Simulation summary

| compound | symmetry | case | functional | remark | result |
|---|---|---|---|---|---|
| Cs2GeF2Br3Cl | Fmm2 | - | DD-RSH-CAM | - | calculated band gap 5.8 eV |
| SnGe2Si5 | P3m1 | - | GFN1-xTB (tight binding) | - | density of states within about 0.4 eV of the Fermi energy 0.152 states/eV per atom |
| MoWZrS6 | - | 2D form | HISS | - | calculated energy gap between occupied and unoccupied states 0.943 eV |
| YCaS2 | C2/m | - | SG4 | - | density of states within about 0.4 eV of the Fermi energy 0.331 states/eV per atom |
| Sc4Ir2Si | R-3m | - | DFT (PBEsol) | without LO-TO splitting | highest optical phonon frequency at Γ 311 cm-1 |
| Pt2YMg | P4/mmm | - | DFT (PBEsol) | - | enthalpy of formation -1.0 eV per atom |
| Mo10B5C | P2 | close pair | DFT (PBEsol) | doubtful: the cell, or its vacuum, may be too small for this result | defect–defect interaction energy (negative if attractive) -0.400 eV |
| Ga2Cu3Y | P6/mmm | Al_Ga defect, 1 out of 12 | r2SCAN meta-GGA | - | density of states within about 0.4 eV of the Fermi energy 0.426 states/eV per atom |